Relaxed structures from a DFT study of interstitial Au in ScAl7N8 (Cm)

They can include metastable forms and reference structures, such as a clean host or a free molecule. Learned potentials proposed many of the starting structures, and made any amorphous part.

A periodic cell (Al28AuN32Sc4, charge +5), relaxed in DD-RSH-CAM with forces of up to 0.15 eV/Å left:
65
Lattice="-5.0116 6.3218 5.4805 5.0116 6.3218 -5.4805 -5.0257 6.3218 -5.484" pbc="T T T"
Sc 0.053 12.558 -10.889
Al -0.961 11.103 -8.18
N -0.394 9.482 -7.533
N -0.627 12.671 -7.289
Al -3.158 9.482 -7.2
Al -2.52 12.829 -7.206
N 1.992 6.407 -5.51
Al 0.065 6.484 -5.538
Sc 0.135 9.483 -5.53
N 2.204 9.483 -5.469
Al 0.065 12.481 -5.538
N -2.886 6.285 -5.41
N -3.034 9.482 -5.376
Sc -4.96 12.729 -5.409
N -2.887 12.679 -5.41
Al -4.962 9.482 -5.248
N -5.578 7.921 -4.49
Al -2.431 7.892 -4.524
N -0.563 7.874 -4.519
Al 2.596 7.927 -4.508
N -5.578 11.044 -4.49
Al -2.43 11.073 -4.523
N -0.563 11.091 -4.518
Al -2.114 14.1 -4.533
N -5.437 14.447 -4.425
N -5.436 17.162 -4.425
Au -4.012 15.806 -3.63
N -2.627 4.6 -2.768
N -2.628 14.365 -2.768
N 2.093 4.801 -2.674
Al 0.036 4.863 -2.654
N -3.104 7.85 -2.74
Al -4.991 7.87 -2.748
Al -0.007 7.935 -2.738
N 1.895 7.94 -2.711
Al -0.007 11.03 -2.737
Al -4.991 11.094 -2.748
N -3.104 11.116 -2.74
Al -5.973 14.184 -2.699
N -5.619 9.482 -2.01
Al -2.58 9.483 -2.004
N -0.587 6.367 -1.875
Al -7.518 9.482 -1.855
N -0.681 9.482 -1.862
N -0.587 12.597 -1.875
N -0.139 3.16 -1.757
Al -2.482 6.311 -1.838
N -5.638 12.616 -1.808
Al -2.482 12.655 -1.838
Al -2.09 3.16 -1.687
Al -7.532 12.457 -1.726
Sc -5.149 9.481 -0.098
N -3.019 6.235 -0.029
N -2.909 9.482 -0.024
Al -0.96 9.483 -0.049
N -7.51 9.482 0.16
Al -3.132 7.821 0.899
Al -3.133 11.144 0.899
Al -7.125 11.186 0.947
Al -2.416 4.717 0.973
N -5.169 7.734 0.976
N -5.168 11.23 0.975
N -3.116 4.702 2.77
Al -4.974 7.779 2.826
N -2.919 7.841 2.807

A periodic cell (Al28AuN32Sc4, charge +4, net moment 1 μB), relaxed in DD-RSH-CAM with forces of up to 0.14 eV/Å left:
65
Lattice="-5.0116 6.3218 5.4805 5.0116 6.3218 -5.4805 -5.0257 6.3218 -5.484" pbc="T T T"
Al -0.972 11.083 -8.145
N -0.914 9.482 -7.286
N -0.623 12.677 -7.286
Al -2.854 9.482 -7.155
Al -2.523 12.837 -7.219
N 1.988 6.412 -5.527
Al 0.062 6.473 -5.532
Sc 0.074 9.482 -5.517
N 2.171 9.482 -5.504
Al 0.062 12.492 -5.532
N -2.885 6.268 -5.415
Sc -4.964 12.743 -5.4
N -2.885 12.697 -5.415
Sc -4.964 18.866 -5.4
Al -4.96 9.482 -5.295
N -3.076 9.482 -5.317
N -5.585 7.921 -4.504
Al -2.442 7.884 -4.519
N -0.574 7.856 -4.5
Al 2.59 7.931 -4.543
N -5.585 11.044 -4.505
Al -2.443 11.081 -4.519
N -0.574 11.109 -4.5
Al -2.098 14.124 -4.546
N -5.466 14.441 -4.396
N -5.465 17.167 -4.396
Au -4.045 15.804 -3.602
N -2.652 4.596 -2.795
Al -4.978 7.858 -2.767
Al -4.978 11.106 -2.767
N -2.652 14.369 -2.795
N 2.066 4.844 -2.676
N -3.093 7.839 -2.733
Al 0 7.926 -2.731
N 1.905 7.947 -2.74
Al 0 11.038 -2.731
N -3.093 11.126 -2.733
Al -5.983 14.204 -2.665
Al 0.087 4.832 -2.626
N -5.571 9.482 -2.045
Al -2.569 9.482 -2.006
Al -2.467 6.287 -1.854
N -0.571 6.358 -1.871
Al -7.464 9.482 -1.932
N -0.57 12.607 -1.871
Al -2.467 12.678 -1.854
N -0.173 3.16 -1.75
N -0.669 9.482 -1.848
N -5.635 12.609 -1.806
Al -2.093 3.161 -1.718
Al -7.534 12.449 -1.739
Sc -5.092 9.482 -0.114
N -3.023 6.231 -0.047
N -7.351 9.482 0.003
N -2.897 9.483 -0.021
Al -0.957 9.482 -0.026
Al -2.422 4.712 0.938
Al -3.115 7.805 0.91
Al -7.109 11.163 0.935
Al -3.115 11.159 0.91
N -5.157 7.746 0.984
N -5.157 11.218 0.984
N -3.106 4.695 2.741
N -2.945 7.798 2.805
Al -4.924 7.811 2.855

A periodic cell (Al28AuN32Sc4, charge +3), relaxed in DD-RSH-CAM with forces of up to 0.11 eV/Å left:
65
Lattice="-5.0116 6.3218 5.4805 5.0116 6.3218 -5.4805 -5.0257 6.3218 -5.484" pbc="T T T"
Al -1.018 11.046 -8.152
N -1.028 9.469 -7.257
N -0.646 12.657 -7.316
Al -2.548 12.829 -7.25
Al -2.92 9.47 -7.149
Al 0.031 6.452 -5.554
Sc 0.05 9.47 -5.553
Al 0.03 12.486 -5.554
N 2.158 9.47 -5.532
N -2.903 12.696 -5.442
Sc -4.982 12.754 -5.417
Sc -4.981 18.829 -5.417
Al -4.998 9.47 -5.303
N -3.128 9.469 -5.303
Al 2.567 7.912 -4.565
Al -2.137 14.171 -4.602
N -0.588 7.85 -4.525
N -5.609 7.888 -4.546
Al -2.459 7.861 -4.545
N -5.61 11.051 -4.546
Al -2.46 11.078 -4.545
N -0.588 11.089 -4.525
N -5.5 14.441 -4.394
N -5.501 17.143 -4.394
Au -4.074 15.792 -3.585
N -2.659 4.581 -2.821
Al -4.979 7.832 -2.814
N -3.098 7.812 -2.762
Al -0.01 7.925 -2.754
N 1.898 7.949 -2.763
Al -0.01 11.015 -2.754
Al -4.979 11.107 -2.813
N -3.098 11.127 -2.762
N -2.658 14.359 -2.82
Al 0.052 4.826 -2.66
N 2.022 4.838 -2.698
Al -6.029 14.214 -2.672
N -5.509 9.469 -2.152
Al -2.607 9.47 -2.02
Al -2.476 6.264 -1.885
N -0.58 6.358 -1.89
Al -7.409 9.47 -1.933
N -0.694 9.47 -1.868
N -0.58 12.582 -1.89
Al -2.476 12.675 -1.886
N -0.187 3.147 -1.771
Al -7.56 12.431 -1.769
N -5.658 12.604 -1.835
Al -2.107 3.148 -1.746
Sc -5.173 9.47 -0.186
N -3.052 6.218 -0.079
N -7.293 9.469 -0.059
N -3.052 12.721 -0.079
N -2.91 9.469 -0.049
Al -0.983 9.47 -0.04
N -7.914 12.565 0.039
Al -2.445 4.705 0.915
Al -3.15 7.802 0.881
Al -7.148 11.089 0.878
Al -3.15 11.137 0.879
N -5.173 7.736 0.953
N -5.173 11.203 0.954
N -3.114 4.668 2.717
Al -4.96 7.791 2.819
N -2.989 7.779 2.784

A periodic cell (Al28AuN32Sc4, charge +2, net moment 1 μB), relaxed in DD-RSH-CAM:
65
Lattice="-5.0116 6.3218 5.4805 5.0116 6.3218 -5.4805 -5.0257 6.3218 -5.484" pbc="T T T"
Al 0.055 11.064 -8.214
N -0.734 9.449 -7.519
N -0.573 12.614 -7.347
Al -2.464 12.652 -7.319
Al -2.692 9.53 -7.089
Al -4.853 15.814 -5.571
Al -0.011 6.343 -5.474
N 1.941 6.416 -5.52
N 2.06 9.392 -5.516
Sc -0.007 9.471 -5.533
Al -0.094 12.527 -5.498
N -2.972 12.623 -5.494
N -2.964 15.802 -5.521
Sc -5.016 18.909 -5.469
Al -5.048 9.455 -5.42
N -3.111 9.487 -5.334
Al -2.449 14.19 -4.569
N -0.605 7.835 -4.522
N -5.603 7.932 -4.498
Al -2.481 7.871 -4.52
Al 2.553 7.912 -4.545
N -5.613 10.972 -4.499
Al -2.508 11.078 -4.488
N -0.65 11.076 -4.494
N -5.453 14.389 -4.481
N -5.707 17.178 -4.462
N -3.079 4.649 -2.832
Al 0.024 7.875 -2.765
Al 0.049 11.077 -2.768
Al 0.024 4.744 -2.747
N 1.954 4.719 -2.739
Al -4.989 7.901 -2.734
N -3.075 7.889 -2.694
N 1.932 7.878 -2.745
Al -4.986 11.027 -2.737
N -3.082 11.071 -2.701
Al -4.862 14.142 -2.685
N -3.014 14.22 -2.743
Al -2.493 6.204 -1.959
N -0.614 6.302 -1.95
Al -7.496 9.478 -1.895
N -5.62 9.465 -1.946
Al -2.456 12.647 -1.858
N -0.569 12.636 -1.924
Al -7.447 12.677 -1.87
Al -2.398 3.137 -1.843
N -0.491 3.157 -1.823
Al -2.404 9.524 -1.843
N -0.499 9.48 -1.845
N -5.535 12.627 -1.838
N -3.208 5.809 -0.233
Sc -0.022 6.319 -0.006
Sc -5.024 9.482 -0.012
N -2.918 9.719 0.016
N -7.97 12.634 -0.02
Au -2.821 7.677 0.258
Al -2.457 4.595 0.931
Al -7.437 11.064 0.881
Al -2.578 11.288 0.903
N -5.56 7.762 0.96
N -5.567 11.159 0.968
Al -1.677 9.214 1.749
N -3.06 4.759 2.725
Al -4.931 7.881 2.734
N -3.015 8.016 2.831

A periodic cell (Al28AuN32Sc4, charge +1), relaxed in DD-RSH-CAM with forces of up to 0.10 eV/Å left:
65
Lattice="-5.0116 6.3218 5.4805 5.0116 6.3218 -5.4805 -5.0257 6.3218 -5.484" pbc="T T T"
Al 0.03 10.997 -8.121
N -0.633 9.42 -7.38
Al -2.515 9.456 -7.337
Al -2.454 12.613 -7.343
N -0.551 12.613 -7.312
Al -2.515 15.77 -7.339
Sc 0.015 9.344 -5.462
N 2.109 9.396 -5.468
Al -4.986 9.508 -5.492
N -3.083 9.521 -5.522
Sc -4.997 12.613 -5.491
N -2.933 12.614 -5.519
Al -4.984 15.719 -5.491
N -3.082 15.707 -5.523
N 2.746 6.291 -5.381
Al -1.145 6.295 -5.188
Al -2.427 11.048 -4.621
N -0.548 11.081 -4.565
Al -2.427 14.18 -4.621
Al 2.756 7.944 -4.477
N -5.612 10.96 -4.524
N -5.611 14.266 -4.523
N -0.869 7.873 -4.375
N -5.383 8.034 -4.443
Al -2.764 8.036 -4.433
N -5.382 17.192 -4.443
N 1.943 4.717 -2.764
N 1.943 7.865 -2.765
Al -5.005 10.993 -2.785
N -3.027 11.025 -2.802
Al 0.082 10.996 -2.811
Al -5.004 14.232 -2.783
N -3.028 14.202 -2.802
Al 0.003 4.729 -2.732
Al 0.003 7.854 -2.732
N -3.117 4.673 -2.603
Al -4.983 7.907 -2.641
N -3.118 7.911 -2.602
Al -2.216 12.616 -2.121
N -0.403 12.614 -2.059
N -0.612 6.292 -1.926
N -5.645 9.484 -1.9
Al -7.624 12.613 -1.939
N -5.706 12.612 -1.915
Al -2.411 3.1 -1.811
N -0.51 3.116 -1.834
Al -2.501 6.292 -1.812
Al -2.411 9.483 -1.811
N -0.51 9.466 -1.833
Au -4.085 12.599 -0.635
Al -4.972 6.292 0.007
N -3.03 6.292 0.022
N -2.902 9.508 0.013
Sc -4.997 9.562 0.018
N -7.972 12.614 0.016
Sc -0.119 12.613 -0.009
Al -2.456 4.689 0.907
N -5.56 7.825 0.916
Al -2.455 7.893 0.907
Al -7.774 10.871 1.047
Al -2.254 10.96 1.005
N -5.879 11.035 1.105
N -3.06 4.683 2.707
Al -4.928 7.908 2.669
N -3.059 7.9 2.707

A periodic cell (Al28AuN32Sc4, net moment 1 μB), relaxed in DD-RSH-CAM with forces of up to 0.11 eV/Å left:
65
Lattice="-5.0116 6.3218 5.4805 5.0116 6.3218 -5.4805 -5.0257 6.3218 -5.484" pbc="T T T"
Al 0.052 11.065 -8.303
N -0.449 9.462 -7.57
Al -2.278 9.491 -7.508
Al 2.509 9.462 -7.424
Al -2.442 12.597 -7.282
N -0.534 12.564 -7.267
Al -2.541 15.782 -7.268
Au -4.261 9.239 -6.051
N -2.928 6.36 -5.468
Sc -5.042 6.488 -5.454
N -2.251 9.494 -5.519
Sc -0.106 9.473 -5.525
N -2.955 12.551 -5.461
Al -4.994 15.792 -5.467
N 2.106 9.447 -5.44
N -3.049 15.785 -5.438
N -5.577 14.243 -4.586
Al -2.486 14.163 -4.563
N -5.574 17.334 -4.586
Al -2.315 7.865 -4.526
Al -2.292 11.083 -4.514
Al 2.137 7.681 -4.393
N -0.371 7.752 -4.441
N -0.381 11.175 -4.428
N -5.921 11.072 -4.295
N -6.048 7.721 -4.175
N -3.095 4.749 -2.764
Al 0.022 4.774 -2.832
N 1.979 4.751 -2.795
N -3.091 7.892 -2.766
N -3.092 11.025 -2.775
Al -4.959 14.185 -2.823
N -3.092 14.174 -2.765
Al -5.032 7.853 -2.656
Al -5.022 11.043 -2.688
Al -0.026 7.856 -2.616
Al 0.003 11.076 -2.623
N 1.822 7.852 -2.541
N -0.668 3.163 -2.248
Al -2.525 6.294 -1.861
N -0.656 6.259 -1.905
N -5.646 9.458 -1.903
Al -2.528 12.622 -1.861
N -0.654 12.658 -1.904
Al -2.483 9.466 -1.842
N -0.589 9.47 -1.809
Al -7.458 12.658 -1.811
N -5.556 12.661 -1.836
N -3.121 12.542 -0.053
Sc -0.018 6.16 0.019
Al -4.985 6.319 0.001
N -3.082 6.366 -0.034
Sc -5.033 9.463 0.04
N -2.962 9.463 -0.019
Al -5.017 12.595 -0.031
Al -1.123 3.057 0.623
N -5.63 7.755 0.918
Al -2.431 7.903 0.879
Al -2.429 11.037 0.871
Al -7.495 11.08 0.92
N -5.631 11.167 0.914
Al -2.77 4.881 1.055
Al -5.005 7.839 2.66
N -3.032 7.876 2.688
N -3.143 4.751 2.893

A periodic cell (Al28AuN32Sc4, charge -1), relaxed in DD-RSH-CAM with forces of up to 0.14 eV/Å left:
65
Lattice="-5.0116 6.3218 5.4805 5.0116 6.3218 -5.4805 -5.0257 6.3218 -5.484" pbc="T T T"
N -1.135 13.96 -9.562
Al 0.048 11.066 -8.314
N -0.446 9.458 -7.606
Al -2.282 9.515 -7.501
Al -2.436 12.614 -7.288
Al -2.54 15.783 -7.259
N -0.524 12.548 -7.239
Au -4.218 9.093 -5.939
N -2.167 9.563 -5.573
N -2.912 6.348 -5.474
N 2.121 9.431 -5.456
Sc -0.089 9.491 -5.549
N -2.958 12.556 -5.46
Al -4.993 15.796 -5.464
Sc -5.056 6.539 -5.436
N -3.043 15.787 -5.427
Al -2.36 7.911 -4.56
N -5.575 14.231 -4.604
Al -2.475 14.16 -4.56
N -5.577 17.334 -4.593
Al -2.268 11.093 -4.526
Al 2.075 7.673 -4.369
N -0.362 7.774 -4.448
N -0.353 11.175 -4.412
N -5.908 11.02 -4.31
Al 0.019 4.788 -2.853
N -3.105 4.763 -2.769
N 1.977 4.772 -2.8
N -3.09 7.896 -2.756
N -3.09 11.025 -2.783
Al -4.958 14.185 -2.841
N -3.093 14.171 -2.771
Al -5.023 11.028 -2.697
Al -5.043 7.843 -2.639
Al -0.057 7.87 -2.611
Al 0.01 11.085 -2.613
N 1.778 7.869 -2.503
N -0.682 3.2 -2.363
Al -2.469 3.149 -1.973
Al -2.527 6.297 -1.863
N -0.663 6.264 -1.909
N -5.64 9.454 -1.876
Al -2.528 12.624 -1.863
N -5.56 12.661 -1.864
N -0.659 12.658 -1.897
Al -2.494 9.472 -1.834
N -0.603 9.484 -1.8
Al -7.463 12.66 -1.814
N -3.14 12.545 -0.067
Al -5.033 12.619 -0.058
Sc -0.022 6.135 0.013
Al -4.962 6.311 0.018
N -3.061 6.353 -0.026
N -2.97 9.466 -0.009
Sc -5.045 9.467 0.083
Al -1.108 2.965 0.624
N -5.622 7.733 0.923
Al -2.43 7.902 0.884
Al -7.484 11.09 0.922
Al -2.429 11.053 0.869
N -5.626 11.207 0.888
Al -2.744 4.848 1.047
Al -5.01 7.87 2.691
N -3.029 7.885 2.691
N -3.133 4.747 2.891

A periodic cell (Al28AuN32Sc4, charge -3), relaxed in DD-RSH-CAM with forces of up to 0.12 eV/Å left:
65
Lattice="-5.0116 6.3218 5.4805 5.0116 6.3218 -5.4805 -5.0257 6.3218 -5.484" pbc="T T T"
Al -0.023 11.021 -8.103
Al 2.499 9.439 -7.314
N -0.611 9.456 -7.254
Al -2.448 12.632 -7.278
N -0.541 12.672 -7.296
Al -2.511 9.452 -7.213
Au -4.317 15.885 -6.018
Al -4.965 9.437 -5.467
N 2.032 9.433 -5.489
N -2.956 12.63 -5.481
N -3.012 9.46 -5.391
Sc -0.069 9.469 -5.217
Al -2.854 14.296 -4.672
N -0.58 7.613 -4.627
Al -2.433 7.811 -4.552
N -5.561 7.869 -4.629
Al 2.607 7.864 -4.626
N -5.538 11.005 -4.639
Al -2.43 11.107 -4.537
N -0.584 11.292 -4.548
N -5.995 17.39 -4.154
N -6.173 14.049 -4.118
Al -4.966 7.832 -2.871
Al 0.026 7.793 -2.868
Al -4.965 11.043 -2.873
N -3.092 4.666 -2.8
N -3.112 7.807 -2.785
N 1.994 7.838 -2.811
N -0.778 9.409 -2.794
N -3.111 11.086 -2.779
N -3.157 14.22 -2.772
Al 0.055 11.052 -2.708
Al -0.004 4.722 -2.624
N 1.846 4.718 -2.559
Al -5.105 14.185 -2.622
N -5.466 9.437 -2.165
Al -7.304 9.469 -2.032
Al -2.444 9.454 -2.045
Al -2.518 6.273 -1.902
N -0.655 6.316 -1.944
Al -2.532 12.626 -1.894
N -0.696 12.636 -1.941
N -0.612 3.137 -1.803
N -5.537 12.519 -1.815
Al -7.444 12.573 -1.795
N -3.04 6.185 -0.115
N -7.134 9.429 -0.087
Sc -5.067 9.426 -0.097
N -2.862 9.504 -0.072
Al -4.953 12.558 -0.05
N -3.066 12.654 -0.055
Al -4.943 6.306 -0.037
Sc -0.092 6.584 0.011
Sc 0.011 12.289 -0.039
N -7.912 12.545 0.033
Al -1.138 9.375 0.62
Al -2.388 4.7 0.826
Al -7.3 11.022 0.904
N -4.947 7.787 1.034
N -5.348 11.112 1.042
Al -2.99 7.683 1.113
Al -2.791 11.172 1.057
N -2.955 4.759 2.613
Al -5.009 7.863 2.867
N -3.167 7.856 3.056

A periodic cell (Al28AuN32Sc4, charge +3, net moment 2 μB), relaxed in DD-RSH-CAM:
65
Lattice="-5.0116 6.3218 5.4805 5.0116 6.3218 -5.4805 -5.0257 6.3218 -5.484" pbc="T T T"
Al -0.986 11.107 -8.186
N -0.84 9.47 -7.403
N -0.642 12.674 -7.301
Al -2.878 9.47 -7.202
Al -2.551 12.825 -7.225
Sc 0.063 9.469 -5.565
Al 0.062 6.421 -5.531
N 1.963 6.414 -5.55
N 2.15 9.47 -5.528
Al 0.062 12.518 -5.531
N -3.061 9.47 -5.361
Sc -5.008 12.716 -5.425
N -2.925 12.699 -5.424
Sc -5.008 18.866 -5.425
Al -4.964 9.47 -5.338
Al 2.571 7.927 -4.558
N -0.582 7.847 -4.541
N -5.599 7.928 -4.523
Al -2.453 7.856 -4.549
N -5.599 11.011 -4.523
Al -2.453 11.083 -4.549
N -0.583 11.092 -4.541
Al -2.13 14.128 -4.549
N -5.857 14.314 -4.512
N -5.857 17.269 -4.512
Au -4.12 15.791 -3.667
N -2.621 4.63 -2.773
N -3.113 7.829 -2.768
Al -5.003 7.865 -2.777
Al -0.009 7.916 -2.769
Al -0.009 11.024 -2.769
Al -5.003 11.074 -2.777
N -3.113 11.11 -2.768
N -2.62 14.309 -2.773
Al 0.081 4.826 -2.685
N 2.041 4.831 -2.672
N 1.895 7.943 -2.748
Al -5.997 14.155 -2.705
N -5.589 9.47 -2.03
Al -2.607 9.47 -2.035
Al -2.47 6.291 -1.866
N -0.569 6.357 -1.898
Al -7.48 9.47 -1.887
N -0.688 9.47 -1.903
Al -2.471 12.648 -1.866
N -0.569 12.583 -1.898
Al -2.114 3.148 -1.752
N -0.184 3.148 -1.783
N -5.653 12.587 -1.821
Al -7.563 12.436 -1.745
N -3.049 6.203 -0.07
Sc -5.086 9.47 -0.084
N -2.944 9.47 -0.103
Al -0.994 9.47 -0.093
N -7.476 9.469 0.059
N -7.937 12.562 0.057
Al -2.441 4.69 0.923
Al -2.853 7.796 0.868
Al -7.141 11.132 0.931
Al -2.853 11.143 0.868
N -5.227 7.732 0.966
N -5.228 11.207 0.966
N -3.117 4.674 2.732
Al -4.93 7.791 2.796
N -2.97 7.787 2.809

A periodic cell (Al28AuN32Sc4, charge -3, net moment 2 μB), relaxed in DD-RSH-CAM with forces of up to 0.25 eV/Å left:
65
Lattice="-5.0116 6.3218 5.4805 5.0116 6.3218 -5.4805 -5.0257 6.3218 -5.484" pbc="T T T"
N -1.091 11.134 -9.631
Al -0.022 11.005 -8.149
N -0.612 9.445 -7.279
Al 2.504 9.445 -7.3
Al -2.434 12.624 -7.302
N -0.533 12.66 -7.317
Al -2.521 9.445 -7.236
Au -4.212 15.767 -5.889
Al -4.972 9.445 -5.47
N 2.03 9.445 -5.481
N -2.885 12.658 -5.472
Sc -4.998 12.952 -5.478
Sc -4.997 18.582 -5.478
N -3.017 9.445 -5.41
Sc -0.078 9.445 -5.237
Al 2.609 7.843 -4.652
N -5.549 7.855 -4.66
N -5.549 11.036 -4.66
N -0.579 7.617 -4.575
N -0.579 11.274 -4.576
Al -2.321 14.195 -4.564
Al -2.426 7.815 -4.536
Al -2.426 11.075 -4.536
N -6.105 14.076 -4.15
Al -4.99 7.83 -2.887
N 2.023 7.804 -2.856
Al -4.99 11.06 -2.887
N -3.076 4.687 -2.766
N -3.136 7.804 -2.782
Al 0.043 7.851 -2.778
N -0.845 9.445 -2.812
Al 0.044 11.04 -2.778
N -3.136 11.086 -2.782
N -3.075 14.203 -2.766
Al -5.034 14.207 -2.669
Al -0.034 4.732 -2.599
N 1.812 4.712 -2.521
N -5.492 9.445 -2.191
Al -2.485 9.445 -2.054
Al -7.352 9.445 -2.048
Al -2.524 6.294 -1.872
N -0.666 6.324 -1.905
Al -2.524 12.596 -1.871
N -0.667 12.566 -1.905
N -0.616 3.124 -1.796
Al -7.445 12.589 -1.821
N -5.544 12.552 -1.836
N -3.103 6.237 -0.079
Al -4.985 6.307 -0.053
N -7.12 9.443 -0.099
Sc -5.087 9.446 -0.121
Al -4.986 12.582 -0.052
N -3.103 12.652 -0.078
N -2.898 9.446 -0.035
N -7.896 12.554 0.008
Al -1.118 9.444 0.611
Al -2.403 4.726 0.828
Al -7.336 11.015 0.916
N -5.316 7.776 1.046
N -5.321 11.115 1.046
Al -2.899 7.704 1.082
Al -2.894 11.187 1.082
N -2.989 4.765 2.624
Al -5.045 7.837 2.883
N -3.199 7.857 2.961

A periodic cell (Al28AuN32Sc4, charge -2, net moment 1 μB), relaxed in HSE06 with forces of up to 0.17 eV/Å left:
65
Lattice="-5.0116 6.3218 5.4805 5.0116 6.3218 -5.4805 -5.0257 6.3218 -5.484" pbc="T T T"
Al 0.066 11.056 -8.36
N -0.429 9.443 -7.658
Al -2.268 9.442 -7.541
N -0.515 12.532 -7.303
Al -2.423 12.572 -7.29
Al -2.493 15.765 -7.235
Au -4.241 9.445 -5.987
N -2.135 9.442 -5.606
Sc -0.054 9.442 -5.592
N -2.896 6.342 -5.472
Sc -4.999 6.597 -5.479
N 2.132 9.443 -5.496
Sc -4.999 12.288 -5.479
N -2.895 12.544 -5.472
Al 0.052 12.565 -5.522
Al -4.955 15.764 -5.465
N -3.001 15.765 -5.41
Al -2.291 7.866 -4.572
Al -2.292 11.018 -4.572
Al -2.426 14.124 -4.552
N -5.536 14.182 -4.644
N -5.536 17.347 -4.644
Al 2.189 7.708 -4.393
N -0.332 7.781 -4.431
N -0.332 11.104 -4.431
N -6.02 7.78 -4.143
N -6.021 11.106 -4.143
Al -4.946 14.15 -2.88
N 2.027 4.739 -2.832
N -3.088 4.754 -2.779
Al 0.054 4.756 -2.809
N -3.076 7.889 -2.786
N -3.077 10.997 -2.787
N -3.088 14.131 -2.779
Al -0.007 7.845 -2.605
Al -5.016 7.866 -2.621
Al -5.016 11.019 -2.621
Al -0.007 11.04 -2.605
N 1.849 7.848 -2.534
Al -2.435 3.121 -2.038
Al -2.504 6.283 -1.879
N -0.644 6.255 -1.909
Al -2.504 12.602 -1.879
N -0.645 12.63 -1.909
N -5.599 9.443 -1.782
Al -2.493 9.443 -1.827
N -0.594 9.442 -1.792
Al -7.434 12.634 -1.809
N -5.526 12.675 -1.822
N -3.066 6.321 -0.063
N -3.065 12.564 -0.063
N -2.961 9.442 -0.003
Al -4.959 12.642 -0.041
Sc -5.06 9.443 0.246
Al -1.101 3.121 0.588
Al -2.388 7.853 0.842
Al -2.389 11.032 0.842
N -5.586 7.616 0.897
Al -7.438 11.084 0.929
N -5.586 11.269 0.897
Al -2.823 4.856 1.088
N -2.984 7.823 2.648
Al -4.957 7.808 2.672
N -5.753 9.443 2.745
N -3.163 4.716 2.947

A periodic cell (Al28AuN32Sc4, charge -2, net moment 1 μB), relaxed in DD-RSH-CAM with forces of up to 0.21 eV/Å left:
65
Lattice="-5.0116 6.3218 5.4805 5.0116 6.3218 -5.4805 -5.0257 6.3218 -5.484" pbc="T T T"
Al 0.065 11.055 -8.359
N -0.422 9.443 -7.651
Al -2.259 9.442 -7.531
N -0.515 12.534 -7.3
Al -2.423 12.569 -7.286
Al -2.501 15.764 -7.236
Au -4.23 9.446 -5.976
N -2.123 9.441 -5.601
Sc -0.046 9.442 -5.58
N -2.897 6.34 -5.472
Sc -5 6.587 -5.479
N 2.138 9.443 -5.489
Sc -5.001 12.298 -5.479
N -2.897 12.545 -5.472
Al 0.054 12.564 -5.516
Al -4.961 15.764 -5.466
N -3.005 15.764 -5.415
Al -2.29 7.867 -4.574
Al -2.292 11.017 -4.575
Al -2.426 14.122 -4.556
N -5.541 14.187 -4.639
N -5.541 17.343 -4.639
Al 2.211 7.701 -4.388
N -0.34 7.774 -4.43
N -0.34 11.11 -4.431
N -6.012 7.785 -4.146
N -6.014 11.102 -4.144
Al -4.946 14.152 -2.878
N 2.028 4.735 -2.828
N -3.093 4.757 -2.785
Al 0.044 4.753 -2.815
N -3.078 7.888 -2.784
N -3.078 10.997 -2.783
N -3.093 14.128 -2.785
Al -0.005 7.84 -2.613
Al -5.023 7.865 -2.621
Al -5.023 11.021 -2.62
Al -0.006 11.045 -2.613
N 1.848 7.843 -2.538
Al -2.444 3.121 -2.055
Al -2.505 6.284 -1.88
N -0.648 6.255 -1.911
Al -2.505 12.601 -1.88
N -0.648 12.63 -1.911
N -5.606 9.443 -1.786
Al -2.489 9.442 -1.831
N -0.591 9.442 -1.797
Al -7.434 12.637 -1.806
N -5.526 12.674 -1.818
N -3.066 6.32 -0.058
N -3.065 12.565 -0.058
N -2.961 9.443 -0.005
Al -4.957 12.643 -0.035
Sc -5.059 9.443 0.23
Al -1.097 3.122 0.577
Al -2.39 7.855 0.847
Al -2.39 11.029 0.848
N -5.585 7.619 0.892
Al -7.437 11.085 0.925
N -5.585 11.265 0.892
Al -2.802 4.862 1.092
Al -4.967 7.81 2.665
N -2.984 7.828 2.652
N -5.764 9.442 2.753
N -3.164 4.72 2.942

A periodic cell (Al28AuN32Sc4, charge +2, atomic moments summing to 0.8 μB), relaxed in r2SCAN with forces of up to 0.15 eV/Å left:
65
Lattice="-5.0116 6.3218 5.4805 5.0116 6.3218 -5.4805 -5.0257 6.3218 -5.484" pbc="T T T"
Al 0.068 11.043 -8.226
N -0.578 9.477 -7.404
Al -2.497 15.694 -7.445
Al -2.463 9.483 -7.338
Al -2.406 12.627 -7.325
N -0.496 12.64 -7.303
N -3.222 15.276 -5.725
N -2.917 6.556 -5.47
Sc 0.007 9.42 -5.462
Al -5.026 9.504 -5.479
N 2.072 9.475 -5.507
N -3.08 9.577 -5.524
N -2.951 12.553 -5.517
Al -0.031 12.618 -5.42
Al 2.599 7.902 -4.601
Al -2.58 8.128 -4.577
N -0.686 7.693 -4.457
N -5.568 7.997 -4.516
N -5.621 10.999 -4.526
Al -2.465 11.07 -4.547
N -0.585 11.095 -4.497
Al -2.463 14.077 -4.547
N -5.675 14.243 -4.488
N -5.594 17.236 -4.507
Al -1.685 6.041 -3.748
N 1.94 7.811 -2.835
Al -4.992 11.039 -2.767
Al -4.972 14.237 -2.764
N -3.07 14.242 -2.757
Al 0.16 4.663 -2.677
N 2.009 4.742 -2.733
N -3.027 4.859 -2.652
Al -4.993 7.901 -2.749
N -3.065 7.877 -2.742
Al 0.062 7.904 -2.727
N -3.087 11.038 -2.748
Al 0.026 11.058 -2.731
N -0.735 6.288 -2.039
N -5.631 9.464 -1.962
Al -2.432 3.194 -1.878
N -0.569 9.455 -1.859
Al -2.475 12.638 -1.897
N -0.6 12.626 -1.944
N -0.521 3.146 -1.835
Al -2.464 9.489 -1.837
N -5.516 12.638 -1.849
Al -7.422 12.675 -1.845
Al -2.678 6.377 -1.598
Sc 0.004 6.321 -0.057
Al -4.84 12.659 -0.091
Al -0.085 9.374 -0.01
Sc -5.056 9.486 -0.009
N -2.972 9.464 -0.015
N -2.95 12.643 -0.044
Sc 0.001 12.625 -0.003
N -3.107 6.325 0.158
Au -7.843 10.83 0.241
Al -2.459 11.031 0.917
Al -2.472 4.708 0.958
N -5.607 7.81 0.99
Al -2.51 7.924 0.997
N -5.412 11.236 1.008
N -3.073 4.73 2.776
Al -4.978 7.871 2.751
N -3.077 7.905 2.787
